vdW-DF3-opt2 predicts that BeAgAuGeO4 (space group I-4) (remark: doubtful: the cell and its end members may not have kept one structure) has a ΔE_mix vs. I-4 BeAg₂GeO₄ and I-4 BeAu₂GeO₄ of -3.19 meV/atom.